Calculated properties

PBE+D3(BJ) predicts that ordered Ta$_{0.5}$Nb$_{0.5}$S$_{0.5}$Se$_{1.5}$ (P3m1, no. 156) has a N(E) within ~0.2 eV of E$_{F}$ of 0.852 states/eV per atom.

r2SCAN predicts that ZnTe (P6$_{3}$/mmc, no. 194) has a N(E) within ~0.2 eV of E$_{F}$ of 0.230 states/eV per atom and a mean carrier speed at the Fermi energy of 5.519 10⁵ m/s.

RPBE gives Re$_{2}$Si (I4/mmm, no. 139) a N(E) within ~0.2 eV of E$_{F}$ of 0.406 states/eV per atom and a mean carrier speed at the Fermi energy of 6.540 10⁵ m/s.

PBEsol predicts that a two-dimensional crystal of GeSSe has a N(E) within ~0.2 eV of E$_{F}$ of 0.163 states/eV per atom.

optB88-vdW predicts that TcLiAgCl$_{6}$ (R3, no. 146) has a N(E) within ~0.2 eV of E$_{F}$ of 1.191 states/eV per atom.

PW91 gives Zn$_{3}$Sb$_{2}$ (Pn-3m, no. 224) (remark: doubtful) a N(E) within ~0.2 eV of E$_{F}$ of 0.209 states/eV per atom.

PBEsol predicts that CoCu (P63/mmc) (+1.6% uniaxial strain along [1-100], other dimensions held) has a N(E) within ~0.2 eV of E$_{F}$ of 1.062 states/eV per atom, a mean carrier speed at the Fermi energy of 3.066 10⁵ m/s, a spin polarisation in the vicinity of the Fermi level of -67.11 %, a largest atomic spin magnetic moment of 1.539 μB, a strain energy E$_{s}$ of 2.770 meV/atom and a tension-positive uniaxial stress of 5.106 GPa.

PBEsol predicts that Sr2SbTaO6 (P4/mmm) (at 8 GPa) (remark: doubtful: the k-mesh, or the interpolation on it, may be too coarse) has a N(E) within ~0.2 eV of E$_{F}$ of 0.188 states/eV per atom.

PBEsol gives NiAgCu2 (P-3m1) a N(E) within ~0.2 eV of E$_{F}$ of 0.531 states/eV per atom, a mean carrier speed at the Fermi energy of 5.387 10⁵ m/s, a spin polarisation in the vicinity of the Fermi level of -15.12 %, a polycrystalline shear modulus in the Voigt-Reuss-Hill approximation of 55.64 GPa, a Young's modulus (Voigt–Reuss–Hill average) of 149.6 GPa and an elastic constant C$_{11}$ of 252.2 GPa.

rev-vdW-DF2 gives TiMo$_{2}$S$_{6}$ (C2/m, no. 12) a N(E) within ~0.2 eV of E$_{F}$ of 0.340 states/eV per atom.

vdW-DF-C09 gives CuRhTi$_{2}$ (P4/mmm, no. 123) a N(E) within ~0.2 eV of E$_{F}$ of 1.150 states/eV per atom and a mean carrier speed at the Fermi energy of 2.081 10⁵ m/s.

WC predicts that Pt$_{4}$NiCoRu$_{2}$ (R-3m, no. 166) (at the lattice parameters of Ru$_{2}$CoNiAl$_{4}$) has a N(E) within ~0.2 eV of E$_{F}$ of 1.355 states/eV per atom, a spin polarisation in the vicinity of the Fermi level of -4.76 % and a largest atomic spin magnetic moment of 1.276 μB.